Task: estimate the r2SCAN+rVV10 result for an isolated slab with 6 metal-atom layers built from bulk P42/nmc HfO2 in the (101) orientation (indexed on a 3.6 × 3.6 × 5.2 Å cell, bare, doped with 1 Ta for Hf and 1 N for O per 45 Å² cell, dopants in the outermost cation layer) (remark: not checked against measurements; the doped film is only metastable).
Answer: d_min(Ta–N) 3.95 Å and mean per-bond change in bond vector at large distances from the dopants 0.02 Å